According to PBEsol, the band of the antisymmetric Hf-O stretch of O bonded to three Hf (the 2nd highest in wavenumber of 3 such; one mode per cell) at the reacting site before the step O-H* + (O)2HfCl2* → (O)3HfCl* + HCl (earlier: HfCl4 binds at O-H and loses Cl as HCl, then the grafted group loses Cl as HCl to another O-H; one surface proton had also moved) on hydroxylated monoclinic HfO2(001), with 7.6 bridging OH per nm² (1.1 nm² cell) has a mean bond distance of the stretching bonds of 2.037 Å.
According to r2SCAN+rVV10, the band of the symmetric Ru-C stretch of CH bonded to two C and Ru (one mode per cell) at the reacting site before the step O-Ru(C5H5)* + HCOOH → O-Ru(O2CH)* + CpH (earlier: RuCp2 binds at O-H and loses Cp as CpH) on OH-terminated α-cristobalite SiO2(101) with 4.9 single Si-OH groups per nm² (cell area 1.6 nm²) has a mean bond distance of the stretching bonds of 2.116 Å and a Cartesian interatomic force constant along the bond of 8.6 eV/Å².
According to PBEsol, the band of the symmetric Mo-Si stretch of SiH bonded to three Mo (one mode per cell) at the reacting site after the step SiH4 → SiH3* + H* on clean Mo(110) (cell area 1.1 nm²) (remark: the product may have lower forms) has a mean bond distance of the stretching bonds of 2.528 Å.
At the rev-vdW-DF2 level, the band of the N-H stretch of hydrogen-bonded NH2 bonded to Hf and Si (the lower in wavenumber of 2 such; one mode per cell) at the reacting site after the step N-HfCl(NH2)2* + NH3 → N-Hf(NH2)3* + HCl (earlier: HfCl4 binds at N-H and loses Cl as HCl, then NH3 replaces the grafted group's Cl with NH2, releasing HCl (twice)) on β-Si3N4(0001) with 6.0 NH2 and 6.0 NH per nm² (1.5 nm² cell) (remark: the product may have lower forms) shows a mean bond distance of the stretching bonds of 1.042 Å.
At the rev-vdW-DF2 level, the band of the C-O stretch of CO bonded to Mo (the higher in wavenumber of 2 such; one mode per cell) at the reacting site after the step Mo(CO)6 → Mo(CO)5* + CO* on clean Al(111) (cell area 1.1 nm²) (remark: the product may have lower forms) shows a mean bond distance of the stretching bonds of 1.157 Å.
According to PBEsol, the band of the Si-H stretch of SiH bonded to three Si (one mode per cell) at the reacting site before the step Cl* + H* → HCl(g) (at the two atoms of one dimer (Si-Cl and Si-H)) on otherwise clean Si0.75Ge0.25(001)-2×1 (2.4 nm² cell) has a mean bond distance of the stretching bonds of 1.504 Å.
At the PBEsol level, the band of the Ge-H stretch of GeH2 bonded to C and Si (the lower in wavenumber of 2 such; one mode per cell) at the reacting site after the step GeH3CH3(g) → GeH2CH3* + H* (at the two atoms of one dimer (bare Si and bare Si)) on clean Si(001)-(2×1) surface (cell area 2.4 nm²) (remark: the product may have lower forms) shows a mean bond distance of the stretching bonds of 1.544 Å.
At the PBEsol level, the band of the N-C stretch of CH2 bonded to C and N (mixed with the N-C stretch of CH3 bonded to N; the lower in wavenumber of 2 such; one mode per cell) at the reacting site after the step Ge-H* + Hf(NEtMe)4 → Ge-Hf(NEtMe)3* + HNEtMe on H-passivated Ge(100)-2×1 surface made up of H–Ge–Ge–H dimers (cell area 1.3 nm²) (remark: the product may have lower forms) shows a mean bond distance of the stretching bonds of 1.450 Å.
At the PBEsol level, the band of the C-C stretch of CH bonded to two C (mixed with the bend of CH bonded to two C and Co; the highest in wavenumber of 4 such; 2 modes per cell) at the reacting site after the step aniline → NHPh* + H* (aniline dissociates at a bond to H) on clean Co(0001) (cell area 0.8 nm²) (remark: the product may have lower forms) shows a mean bond distance of the stretching bonds of 1.444 Å.
At the r2SCAN+rVV10 level, the band of the C-O stretch of CO bonded to Ru (mixed with the C-O stretch of CO bonded to W; one mode per cell) at the reacting site before the step W(CO)5* → W(CO)4* + CO* (earlier: W(CO)6 dissociates at its bond to CO) on bare Ru(0001) (1.0 nm² cell) shows a mean bond distance of the stretching bonds of 1.152 Å and a Cartesian interatomic force constant along the bond of 97.1 eV/Å².
According to r2SCAN+rVV10, the band of the symmetric C-H stretch of CH3 bonded to C (2 modes per cell) at the reacting site before the step O-SiH2(NEt2)* + H2O → O-SiH2(OH)* + HNEt2 (earlier: SiH2(NEt2)2 binds at O-H and loses NEt2 as HNEt2) on InGaZnO4 (amorphous, surface OH: 6.9 nm⁻²) (cell area 1.2 nm²) (remark: one small patch, and a learned potential made the glass) has a mean bond distance of the stretching bonds of 1.093 Å and a Cartesian interatomic force constant along the bond of 29.8 eV/Å².
At the rev-vdW-DF2 level, the band of the antisymmetric C-H stretch of CH3 bonded to C (4 modes per cell) at the reacting site after the step Ru(dmbd)(CO)3 → Ru(dmbd)(CO)2* + CO (dmbd = 2,3-dimethylbutadiene) on hydroxylated α-Al2O3(0001) slab bearing 15.3 bridging OH per square nanometer of surface (cell area 1.4 nm²) (remark: the product may have lower forms) shows a mean bond distance of the stretching bonds of 1.100 Å.